First-principles data

the reaction 5 TaCl5(g) + 25/3 NH3(g) → Ta5N6(s) + 7/6 N2(g) + 25 HCl(g) by RPBE//rev-vdW-DF2 (remark: this method missed its lab check, putting depositions too far uphill) => E_elec(products) − E_elec(reactants) 15.18 eV, reaction Gibbs energy at 200 °C with all gaseous species at partial pressures of 1 bar 5.43 eV, reaction Gibbs energy at 300 °C with all gaseous species at partial pressures of 1 bar 3.91 eV, reaction Gibbs energy at 400 °C with all gaseous species at partial pressures of 1 bar 2.38 eV
reaction Nb(CH3O)5(g) + Si2Cl6(g) + 1/2 H2(g) → NbSi2(s) + 5 HCHO(g) + 6 HCl(g) by rev-vdW-DF2 (remark: this method missed its lab check, putting depositions too far uphill) => E_elec(products) − E_elec(reactants) 11.87 eV, reaction Gibbs energy at 200 °C with all gaseous species at partial pressures of 1 bar 5.24 eV, reaction Gibbs energy at 300 °C with all gaseous species at partial pressures of 1 bar 4.08 eV, reaction Gibbs energy at 400 °C with all gaseous species at partial pressures of 1 bar 2.92 eV
reaction 3 PtSi(s) + Pt(CH3)2(CO)2(g) → 2 Pt2Si(s) + SiO2(s) + 5/2 C(s) + 3/2 CH4(g) by rev-vdW-DF2 (remark: this method missed its lab check, putting depositions too far uphill) => E_elec(products) − E_elec(reactants) -7.84 eV, reaction Gibbs energy at 200 °C with all gaseous species at partial pressures of 1 bar -7.34 eV, reaction Gibbs energy at 300 °C with all gaseous species at partial pressures of 1 bar -7.24 eV, reaction Gibbs energy at 400 °C with all gaseous species at partial pressures of 1 bar -7.14 eV
reaction Ru(acac)2(CO)2(g) + SiH3N(CH3)2(g) → RuSi(s) + 4/5 CH2CCCCH2(g) + CH3NCH2(g) + 2 CH3CHO(g) + 4 CO(g) + 17/5 H2(g), acac: acetylacetonate by r²SCAN+rVV10//rev-vdW-DF2 (remark: this method missed its lab check, putting depositions too far uphill) => E_elec(products) − E_elec(reactants) 10.06 eV, reaction Gibbs energy at 200 °C with all gaseous species at partial pressures of 1 bar 2.41 eV, reaction Gibbs energy at 300 °C with all gaseous species at partial pressures of 1 bar 1.04 eV, reaction Gibbs energy at 400 °C with all gaseous species at partial pressures of 1 bar -0.33 eV
reaction RuCl2(CO)3(g) + H2O(g) → Ru(s) + 3 CO(g) + 1/2 O2(g) + 2 HCl(g) by RPBE//rev-vdW-DF2 (remark: this method missed its lab check, putting depositions too far uphill) => E_elec(products) − E_elec(reactants) 4.42 eV, reaction Gibbs energy at 200 °C with all gaseous species at partial pressures of 1 bar 1.82 eV, reaction Gibbs energy at 300 °C with all gaseous species at partial pressures of 1 bar 1.36 eV, reaction Gibbs energy at 400 °C with all gaseous species at partial pressures of 1 bar 0.90 eV
reaction Co(CO)3(NO)(g) + 3/2 Al(CH3)2Cl(g) → CoAl(s) + 1/2 AlCl3(g) + HCN(g) + 4 CO(g) + 2 H2(g) + CH4(g) by rev-vdW-DF2 (remark: this method missed its lab check, putting depositions too far uphill) => E_elec(products) − E_elec(reactants) 2.68 eV, reaction Gibbs energy at 200 °C with all gaseous species at partial pressures of 1 bar -1.33 eV, reaction Gibbs energy at 300 °C with all gaseous species at partial pressures of 1 bar -2.04 eV, reaction Gibbs energy at 400 °C with all gaseous species at partial pressures of 1 bar -2.75 eV
the reaction MoO2Cl2(g) + 3/2 N2H4(g) → Mo(s) + 3/2 N2(g) + 2 HCl(g) + 2 H2O(g) by r²SCAN+rVV10//rev-vdW-DF2 (remark: this method missed its lab check, putting depositions too far uphill) => E_elec(products) − E_elec(reactants) 0.23 eV, reaction Gibbs energy at 200 °C with all gaseous species at partial pressures of 1 bar -2.06 eV, reaction Gibbs energy at 300 °C with all gaseous species at partial pressures of 1 bar -2.46 eV, reaction Gibbs energy at 400 °C with all gaseous species at partial pressures of 1 bar -2.87 eV
reaction MoO2Cl2(g) + 5 SiH3CH3(g) → MoSi2(s) + SiCl2(g) + 2 SiO(g) + 15/2 H2(g) + 5 CH3(g) by r²SCAN+rVV10//rev-vdW-DF2 (remark: this method missed its lab check, putting depositions too far uphill) => E_elec(products) − E_elec(reactants) 12.51 eV, reaction Gibbs energy at 200 °C with all gaseous species at partial pressures of 1 bar 5.83 eV, reaction Gibbs energy at 300 °C with all gaseous species at partial pressures of 1 bar 4.63 eV, reaction Gibbs energy at 400 °C with all gaseous species at partial pressures of 1 bar 3.42 eV
reaction Rh(acac)(cod)(g) + 11 O2(g) → Rh(s) + 11 CO2(g) + 2 CO(g) + 19/2 H2(g), acac: acetylacetonate, cod: 1,5-cyclooctadiene by r²SCAN+rVV10//rev-vdW-DF2 (remark: this method missed its lab check, putting depositions too far uphill) => E_elec(products) − E_elec(reactants) -38.09 eV, reaction Gibbs energy at 200 °C with all gaseous species at partial pressures of 1 bar -46.09 eV, reaction Gibbs energy at 300 °C with all gaseous species at partial pressures of 1 bar -47.41 eV, reaction Gibbs energy at 400 °C with all gaseous species at partial pressures of 1 bar -48.76 eV
reaction 2 Ru(dmbd)(CO)3(g) + 6 SiH3Cl(g) → Ru2Si3(s) + 3 SiCl2(g) + 6 C2H2(g) + 6 CO(g) + 13 H2(g), dmbd: 2,3-dimethylbutadiene by rev-vdW-DF2 (remark: this method missed its lab check, putting depositions too far uphill) => E_elec(products) − E_elec(reactants) 21.46 eV, reaction Gibbs energy at 200 °C with all gaseous species at partial pressures of 1 bar 6.35 eV, reaction Gibbs energy at 300 °C with all gaseous species at partial pressures of 1 bar 3.64 eV, reaction Gibbs energy at 400 °C with all gaseous species at partial pressures of 1 bar 0.93 eV
reaction Rh(EtCp)(cod)(g) → Rh(s) + 39/4 C(s) + 21/4 CH4(g), cod: 1,5-cyclooctadiene by RPBE//rev-vdW-DF2 (remark: this method missed its lab check, putting depositions too far uphill) => E_elec(products) − E_elec(reactants) -4.87 eV, reaction Gibbs energy at 200 °C with all gaseous species at partial pressures of 1 bar -7.90 eV, reaction Gibbs energy at 300 °C with all gaseous species at partial pressures of 1 bar -8.46 eV, reaction Gibbs energy at 400 °C with all gaseous species at partial pressures of 1 bar -9.00 eV
the reaction Co(acac)2(g) + 2 SiH2Cl2(g) → CoSi2(s) + 3 C2H2(g) + 4 CO(g) + 4 H2(g) + 4 HCl(g), acac: acetylacetonate by RPBE//rev-vdW-DF2 (remark: this method missed its lab check, putting depositions too far uphill) => E_elec(products) − E_elec(reactants) 13.02 eV, reaction Gibbs energy at 200 °C with all gaseous species at partial pressures of 1 bar 3.42 eV, reaction Gibbs energy at 300 °C with all gaseous species at partial pressures of 1 bar 1.73 eV, reaction Gibbs energy at 400 °C with all gaseous species at partial pressures of 1 bar 0.03 eV